LaGaSc₂O₆ (R3) by r2SCAN+rVV10 -> volume 11.9 Å^3/atom
Lu₂FeCoC₂ (Pmmm), (100) biaxial strain, ε = +2.4% by PET-OMat-S (machine-learned potential) -> volume 14.9 Å^3/atom
La₃AlC (Pm3̄m) by GGA-PBE -> volume 28.6 Å^3/atom
Ni₃Cu₃Ge₂ (R3m), P = 3 GPa by r²SCAN -> volume 11.5 Å^3/atom